HISS gives a complex of added F and an N dangling bond (two Si nearest neighbors) in the vicinity of the Si3N4/Si(001) interface (4.1 Å into the amorphous Si3N4 from interface 2) (remark: one site in one model; shallow levels aren't counted; a lower structure may be missing) a stable charge across the gap of Si of 0.00 e.
HSE06 hybrid DFT gives an O vacancy with 2 N in place of 2 O beside it near the interface of HfO2 on Si(001) (0.3 Å into the amorphous HfO2 from interface 1, the upper (001) face of Si against HfO2) (remark: one site in one model; shallow levels aren't counted; the defect moves or rebonds away from this site; includes a wider rearrangement of the stack) a stable charge across the gap of Si of 0.00 e.
r2SCAN meta-GGA gives an O vacancy near the interface in Hf0.5Zr0.5O2/SiO2/Si(001) (2.7 Å into the amorphous SiO2 from interface 2, the first interface of SiO2 with Hf0.5Zr0.5O2, at a site bonded to 2 Si) (remark: one site in one model; shallow levels aren't counted) a stable charge across the gap of Si of 0.00 e.
HISS predicts that an O vacancy with added 2 H near the interface of SiO2 on Si(001) (model 3) (0.3 Å into the Si from interface 1) (remark: one site in one model; shallow levels aren't counted) has a stable charge across the gap of Si of 0.00 e.
HISS predicts that a Si dangling bond (backed by three Si, a centre of the Pb family) with added H near the interface of Si(110) with a SiO2 interlayer beneath HfO2 (0.6 Å into the Si from interface 4, the lower (110) face of Si against SiO2) (remark: one site in one model; shallow levels aren't counted; a lower structure may be missing) has a stable charge across the gap of Si of 0.00 e.
HSE06 hybrid DFT gives an O vacancy with added H and F near the interface of Si4O5N2 on Si(001) (0.3 Å into the amorphous Si4O5N2 from interface 1) (remark: one site in one model; shallow levels aren't counted; its depth differs with its charge) a stable charge across the gap of Si of 0.00 e.
r2SCAN meta-GGA predicts that O interstitial near the Al2O3–Si(001) interface (5.2 Å into the amorphous Al2O3 from interface 2, the lower (001) face of Si against Al2O3, bonded to 2 Al + 1 O at charge 0, bonded to 3 Al at charge -2) (remark: one site in one model; shallow levels aren't counted; its depth differs with its charge) has a stable charge across the gap of Si of -2 e.